## H-precovered GaN(0001), reaction site excepted, reaction N2H4(g) + Cl* → N2H3* + HCl(g) (exchange with a surface group; the molecule's H atom bonds to the surface group's Cl atom, and the rest of the molecule stays on the surface) at a surface Ga atom, H on three top atoms in four, a neighbouring Ga bears H, 1.05 nm² cell
r2SCAN+rVV10 results
remark: the saddle covers only part of the step
ZPE correction to the activation barrier, relative to the adsorbed state: -0.01 eV
difference in zero-point energy between the transition state and the separated reactants: 0.09 eV